First-principles data

With r²SCAN, we obtain for an O atom (bonded to 3 In and 1 Zn; 3.50 Å from the defect) (the lower in shift of 2 such) at an O vacancy (charge 0; the missing O was bonded to 2 In and 1 Ga; nearest metals Ga at 1.6 Å, In at 1.7 Å, In at 2.2 Å, Zn at 3.8 Å and In at 3.9 Å) in amorphous In-Ga-Zn-O (In:Ga:Zn = 2:1:1) (remark: not checked against measurements; a learned potential made the glass; with the core hole its sign may differ) an initial-state O 1s binding-energy shift (relative to its element's mean in the defect-free film) of 0.10 eV and an initial-state O 1s binding-energy shift (relative to the same atom without the defect) of -0.16 eV.

With RPBE//r2SCAN+rVV10, we obtain for the reaction O-Zr(C5H5)(NMe2)2* + O3 → O-Zr(NMe2)2(C5H5O3)* (oxidant's insertion; following O-H* + ZrCp(NMe2)3 → O-Zr(C5H5)(NMe2)2* + HNMe2; the grafted Zr is bonded to one O of the surface) on α-cristobalite SiO2(101) with 4.9 single silanols per nm² (1.63 nm² cell) (remark: not checked against measurements; one determinant describes ozone poorly) a transition-state energy (relative to the separated reactants) of 0.40 eV and a reverse barrier of 0.39 eV.

Calculations on Al(OiPr)3 adsorbed on hydroxylated α-Al2O3(0001), with 15.3 bridging OH per nm² (coverage 0.73 per nm², intact) with RPBE-D3//r2SCAN+rVV10 (remark: not checked against measurements; counts from the monomer, though the vapour can be largely dimers) yield an adsorption energy (negative if bound) of -2.77 eV.

With HSE06 (relaxed in HSE06), we obtain for interstitial F in amorphous In-Ga oxide (In:Ga = 1:1) (at a site where it rests at charge -1 as a fluoride ion, with F bonded to In at 2.17 Å, In at 2.24 Å, In at 2.33 Å, Fermi level at the conduction band minimum, against ½F2) (remark: a learned potential made the glass; not checked against measurements; one site in one model) a formation energy (charge -1) of -2.82 eV.

With r2SCAN+rVV10, we obtain for rearranged F-containing amorphous HfO2 after replacement of 2.5 O/nm² with 2 F each (surface unit cell of 1.20 nm²) (remark: a rebuilt layer, which a real surface needn't reach; one patch of a glass that a learned potential made; the slab may be too thin) a shift of the vacuum level from the unmodified surface (against the potential deep in the slab) of 0.43 eV.

With GGA-PBEsol, we obtain for SrNiIn4 (Cmcm, #63) (structure optimized with r2SCAN, axes chosen so that b > c > a) a product ρλ of resistivity and mean free path (constant mean free path, along a) of 11.9 ×10⁻¹⁶ Ω m², a product ρλ of resistivity and mean free path (constant mean free path, along b) of 22.8 ×10⁻¹⁶ Ω m², a product ρλ of resistivity and mean free path (constant mean free path, along c) of 17.2 ×10⁻¹⁶ Ω m² and a product ρλ of resistivity and mean free path (constant mean free path, from the conductivity's mean over directions) of 16.2 ×10⁻¹⁶ Ω m².

With RPBE ΔSCF on r2SCAN+rVV10 geometries, we obtain for an N atom (bonded to H, N and C, and to Mo of the surface) of intact adsorbed 1,2,4-triazole on pristine Mo(110) (at a coverage of 0.89/nm²) (remark: its lab check passed, but had no case like this) a core-level N 1s binding energy (from the Fermi level, calibrated to one measured line) of 400.46 eV.

Calculations on the gas-phase ligand exchange TaI5 + AlCl3 → TaClI4 + AlCl2I with r2SCAN-D4//ωB97X-D3(BJ) (remark: not checked against measurements) yield a reaction enthalpy at 298 K of -6.8 kJ/mol.

With r²SCAN, we obtain for a Zn atom (neighbours O at 1.88, 1.98, 1.98 and 2.05 Å; H at 1.75 Å; nearest metal In at 2.91 Å; 1.75 Å from the defect) at interstitial H (charge 0; as H on metal; nearest metals Zn at 1.7 Å, In at 2.1 Å, In at 3.0 Å, In at 3.1 Å and In at 3.2 Å) in amorphous oxide of In and Zn in the atomic ratio 5:1 (remark: a learned potential made the glass; the structure isn't a minimum in HSE06; this form is never the stable one in HSE06) a net s spin on the atom (in its PAW sphere) of -0.016 electrons, a net p spin on the atom (in its PAW sphere) of -0.011 electrons and a net d spin on the atom (in its PAW sphere) of 0.101 electrons.

Calculations on the product complex of the gas-phase reaction Al(CH3CH(CH3)O)(CH3)2 + Si(OCH3)(OSiH3)3 → Al(CH3O)(CH3)2 + Si(OSiH3)3(OCH(CH3)2) (singlet; second reactant: a molecular model of a methoxy group; surface modeled: silica) with PBE0-D3(BJ)//ωB97X-D3(BJ) (remark: not checked against measurements) yield an enthalpy at 298 K relative to the separated reactants of -104.6 kJ/mol.

With ωB97M-V//ωB97X-D3(BJ), we obtain for the gas-phase dissociation SiF4(PMe3)⁻ (in loosely held pieces) → SiF3(PMe3)⁻ (as loosely held pieces) + F (remark: not checked against measurements; the ion is at best metastable; a dipole-bound anion wouldn't show in this basis) a dissociation energy at 0 K of 4.03 eV.

Calculations on polar orthorhombic (Pca21) Hf0.5Zr0.5O2 with Al on 6.25% of the cation sites and compensating vacancies on 1.56% of the O sites (polar-phase (111) in-plane lattice, ε∥ = +2%, this phase in its lowest-energy epitaxial orientation, single quasirandom Hf15Zr15Al2O63 supercell) with HSE06 on r2SCAN+rVV10 geometries (remark: not checked against measurements) yield a calculated band gap (counting any defect levels) of 5.11 eV.